- monoclinic PdNi₄Se₈ (space group C2/m): r2SCAN shear modulus 25.9 GPa, Young's modulus 67.7 GPa, Poisson ratio 0.30, density 6.59 g/cm³, hydrostatic bulk modulus 49.7 GPa, universal anisotropy index 1.4
- hexagonal Ga₃Pd₂RhMg₃ (space group P6̄2m): r2SCAN shear modulus 37.8 GPa, Young's modulus 101 GPa, Poisson ratio 0.33, density 6.88 g/cm³, hydrostatic bulk modulus 96.0 GPa, universal anisotropy index 0.89
- orthorhombic Al₇Ag₅ (space group Amm2): r2SCAN shear modulus 29.4 GPa, Young's modulus 80.2 GPa, Poisson ratio 0.37, density 6.14 g/cm³, hydrostatic bulk modulus 98.5 GPa, universal anisotropy index 1.8
- Ti4WIr5 (space group P4/mmm): r2SCAN shear modulus 102 GPa, Young's modulus 272 GPa, Poisson ratio 0.33, density 14.9 g/cm³, hydrostatic bulk modulus 266 GPa, universal anisotropy index 0.44
- hexagonal ordered Sr₀.₅Ca₀.₅Pd₂Ge (space group P6̄m2): r2SCAN shear modulus 28.3 GPa, Young's modulus 74.6 GPa, Poisson ratio 0.32, density 7.02 g/cm³, hydrostatic bulk modulus 62.1 GPa, universal anisotropy index 0.74
- YZrCu2Ga2 (space group P-6m2): r2SCAN shear modulus 65.3 GPa, Young's modulus 162 GPa, Poisson ratio 0.24, density 6.91 g/cm³, hydrostatic bulk modulus 102 GPa, universal anisotropy index 0.18
- tetragonal CoSrSi (space group P4/nmm): r2SCAN+rVV10 shear modulus 31.9 GPa, Young's modulus 76.9 GPa, Poisson ratio 0.21, density 4.30 g/cm³, hydrostatic bulk modulus 36.7 GPa, universal anisotropy index 2.3
- nitratine (NaNO₃): r2SCAN shear modulus 15.7 GPa, Young's modulus 40.6 GPa, Poisson ratio 0.29, density 2.32 g/cm³, hydrostatic bulk modulus 30.7 GPa, universal anisotropy index 2.4 [measured: shear modulus 12 GPa (nitratine, single crystal, 298 K, isotropic average), density 2.261 g/cm³ (soda niter, from X-ray cell), bulk modulus 26.2 GPa]